formula	space group	case	method	remark	CBM depth below vacuum [eV]
TiSn3S7Se	Pm	sheet, 2 layers	TM	doubtful	5.81